Simulation summary

| compound | symmetry | system | functional | remark | substitution energy E_sub [eV] |
|---|---|---|---|---|---|
| Cd₂HgMg₃S₆ | No. 8 | Ga replacing Cd (GaCd) (site 2 of 2), substitution level 1/6 | PBEsol | - | 0.79 |
| γ-CuTi | - | Mn replacing Ti (MnTi), substitution level 1/16 | r2SCAN+rVV10 | - | 0.50 |
| GaAl3As4 | P3m1 | Zn substituting for Al (site 2 of 3), 1 in 12 | PET-OMAD-S (machine-learned potential) | - | 0.87 |
| Cu₂GeHgS₃Se | No. 8 | As replacing Se (AsSe), substitution level 1/4 | GAM | doubtful: it includes the strain energy of another functional's geometry | 1.03 |
| Al₂Ga₂Rh₃ | No. 166 | Sn replacing Al (SnAl), substitution level 1/8 | r2SCAN+SOC | doubtful: it includes the strain energy of another functional's geometry | 1.40 |
| F₆MgMo | No. 12 | O replacing F (OF) (site 1 of 2), substitution level 1/24 | vdW-DF-C09 | doubtful: it includes the strain energy of another functional's geometry | 0.15 |
| Al₂Ga₈Zn | No. 65 | Pb replacing Al (PbAl), substitution level 1/6 | MACE-MPA-0 (machine-learned potential) | doubtful: the cells may differ in a second way, such as a distortion that only some of them made, so their differences needn't come from the stated change | 0.14 |
| InGa4P2Sb3 | Cm | S substituting for Sb (next to 2 Ga and 2 In), 1 in 9 | PBEsol | - | -0.49 |